First-principles data

## NbP (space group P63/mmc, hexagonal)
WC results
remark: doubtful: it includes the strain energy of another functional's geometry
energy relative to the I41md phase: 54.74 meV/atom